Calculated properties

dissociative electron attachment to gas-phase GaH$_2$F yielding GaH$_2$⁻ + F was studied in PBE0-D3(BJ)//ωB97X-D3(BJ) (remark: not checked against measurements), where its thermochemical threshold at 0 K equals 4.39 eV. Within r2SCAN-D4//ωB97X-D3(BJ), the gas-phase dissociative electron attachment e⁻ + HfCl2(NEt2) → HfCl2⁻ + NEt2 (remark: not checked against measurements) is found to have a thermochemical threshold at 0 K of 2.88 eV.